| crystal | space group | functional | calculated band-gap energy [eV] |
|---|---|---|---|
| orthorhombic barium selenite (BaSeO3) | No. 62 | hybrid DFT (HSE06) | 5.5 |
| monoclinic Ba2Cu3F10 | No. 12 | hybrid DFT (HSE06) | 3.5 |